revPBE gives a sheet of Hf3ZrS8 (P-3m1) (1 layer) an ionization energy of 6.3 eV.